First-principles data

3C-SiC, Au_Si defect, 3C polytype, charge +1, spin 1, about C1 symmetry, nucleus: C with 3 Si at 1.86 to 1.89 Å and 1 Au at 2.11 Å, 3.46 Å from the atom with the most spin / DD-PBE0 on HSE06 geometries (remark: the ground state is unsure) / isotropic ¹³C hyperfine coupling constant 13.1 MHz / axial component b of the carbon-13 hyperfine tensor (A∥ = a + 2b) 14.1 MHz / Voronoi atomic spin population ρ 0.319 electrons